At the r2SCAN level, N₄Si₃ [No. 176] (β-Si3N4-type structure, in shear on (0001) along [-12-10], other stresses relaxed) shows a distance between the Si-N neighbours that the load stretches most (at 0% shear strain) of 1.729 Å, a distance between the Si-N neighbours that the load stretches most (at 1.4% shear strain) of 1.729 Å, a distance between the Si-N neighbours that the load stretches most (at 3.5% shear strain) of 1.729 Å, a distance between the Si-N neighbours that the load stretches most (at 7% shear strain) of 1.731 Å, a distance between the Si-N neighbours that the load stretches most (at 10.5% shear strain) of 1.734 Å and a distance between the Si-N neighbours that the load stretches most (at 14% shear strain) of 1.739 Å.